Calculated properties

When an excess Si atom in non-crystalline Cu50Zr50 (geometry-optimized from the largest cavities, site average) is calculated with PBEsol on r2SCAN geometries (remark: not checked against measurements; a learned potential made the glass), the solution energy (against bulk Si) is -1.23 eV and the solution energy at the easiest hop's saddle (against bulk Si) is -0.38 eV.
When Mo on the Zr site (Mo_Zr) in m-zirconium dioxide (charge 0, spin 1, about C1 symmetry, nucleus: O with 1 Mo at 2.16 Å and 3 Zr at 2.16 to 2.27 Å, 2.16 Å from the atom with the most spin) is calculated with HSE06, the principal ¹⁷O hyperfine value (smallest in size) is -0.17 MHz, the principal ¹⁷O hyperfine value (middle in size) is -3.64 MHz, the principal ¹⁷O hyperfine value (largest in size) is 4.21 MHz and the core-polarization part of the isotropic ¹⁷O hyperfine coupling is 1.27 MHz.
We ran TASK on r2SCAN geometries on InAlP2 (P-4m2) doped with zinc to 6.8×10²⁰ cm⁻³ (6.25% of the aluminum sites) (ordered-alloy model without spin-orbit coupling, periodic arrangement of neutral dopant atoms, undoped bulk r2SCAN cell dimensions) (remark: not checked against measurements) and found that its energy of the conduction valley at 0.21 of the way from Γ to Z relative to the band edge (undoped host) is 0.113 eV, its change on doping in the energy of the conduction valley at 0.21 of the way from Γ to Z relative to the band edge is -0.012 eV, its energy of the conduction valley at R relative to the band edge (undoped host) is 0.117 eV and its change on doping in the energy of the conduction valley at R relative to the band edge is -0.028 eV.
We ran PBEsol on rescaled r2SCAN geometries on an isolated [111] nanowire with a diameter of 0.63 nm, made of triniobium aluminide in Pm-3n (16 atoms per unit cell, composition Al4Nb12) (remark: not checked against measurements; partly reconstructed from the ideal cut) and found that its excess energy over the bulk crystal (0 K) is 1.738 eV/atom and its excess energy per nominal surface area (0 K) is 2.53 J/m².
When the dissociation of adsorbed N2O into adsorbed N2 and O on CO-precovered Mo(110) (10.7 CO per nm²) (surface cell area 1.12 nm²) is calculated with rev-vdW-DF2 (remark: not checked against measurements; an adsorbed state may be short-lived; the layer rearranges into a higher form than its reference, and a lower one may exist), the reaction energy (each species adsorbed separately) is -2.59 eV.
When an ordered monolayer of the carboxylic acid C12H24O2 (R-COOH → RCOO* + H*, R = undecyl, H* on a surface anion) on clean rutile SnO2(110) slab is calculated with optB88-vdW on rev-vdW-DF2 geometries (remark: this kind of calculation missed its lab check; sensitive to the slab's thickness; at one density or more, not every molecule is bonded to the surface; at one density or more, protons moved, so the layer isn't quite the equation's product), the packing density with the lowest energy per molecule (out of 2.33, 3.11 and 4.66) is 2.33 molecules/nm².
When the band of the O-H stretch of hydrogen-bonded OH bonded to Si (the highest in wavenumber of 4 such; one mode per cell) at the reacting site before the step Si-O-H* + HfCl4 → Si-O-HfCl3* + HCl (earlier: SiCl4 binds at O-H and loses Cl as HCl, then H2O replaces the grafted group's Cl with OH, releasing HCl (three times)) on low-cristobalite SiO2(101) (single-silanol coverage: 4.9 nm⁻²) (cell area 1.6 nm²) is calculated with r2SCAN+rVV10 (remark: such values missed their lab check in r2SCAN+rVV10), the harmonic wavenumber is 3657 cm-1 and the harmonic wavenumber with D in place of H is 2663 cm-1.
When layered hexagonal (held flat) Al0.75Sc0.25N with compensating vacancies on 2.08% of the cation sites and on 2.08% of the N sites (stress-free, Al35Sc12N47 SQS supercell, one configuration) is calculated with LDA (remark: not checked against measurements), the energy relative to the wurtzite phase is 43.2 meV per formula unit.
We ran PBE0-D3(BJ) on r2SCAN+rVV10 geometries on the reaction Si-N + HCl → Si-Cl + H-N of one molecule with one Si-N bond in amorphous phase of Si2N2O (via the lowest-energy TS located among the bonds studied) (remark: barely checked against measurements; a learned potential made the glass; probably about 0.2 eV too low, to judge by coupled cluster on molecules; the molecule may have easier ways to react; the attacked bond doesn't fully break) and found that its activation barrier (from the molecule's lowest state beside the bond) is 0.15 eV.
We ran HSE06 on O-site C with added H close to the a-Al2O3/a-InGaZnO4 interface (d_int = 1.2 Å (in a-InGaZnO4, from interface #1)) (remark: one site in one model; its depth differs with its charge; not checked against measurements) and found that its binding energy (positive if bound) relative to a free H atom (charge -1 before and after) is 3.24 eV.
When the aqueous cleavage of the Si-O bond of Si(OSiH3)(OH)F-OSiH3 (a cluster model of SiO2) by HF with H3PO4 (3 further explicit waters, etchant at 1 mol/L, its parts already together, associative path) is calculated with ωB97M-V/SMD//B3LYP-D4 (remark: this method missed its lab check), the Gibbs energy barrier at 25 °C (largest rise from the reactants or any minimum reached first) is 37.8 kJ/mol and the log10 of the Eyring rate per bond in s⁻¹ (25 °C, 1 mol/L of preassociated etchant) is 6.2.
We ran HSE06 ΔSCF on an O atom (bonded to 2 Zn at 1.99 to 2.04 Å, 1 Hf at 2.12 Å and 1 In at 2.22 Å; 2.8 Å from the defect's centre; 1.1 Å into the amorphous In3GaZn2O8 from the interface) at an O vacancy with added NH (charge 0; 0.1 Å into the amorphous In3GaZn2O8 from the interface) in a stack of amorphous HfO2 film on amorphous In3GaZn2O8 (remark: atoms' shifts narrowly missed their lab check; one small model of the interface; a lower structure may be missing) and found that its core-level O 1s binding-energy shift (relative to the same atom without the defect) is -0.02 eV.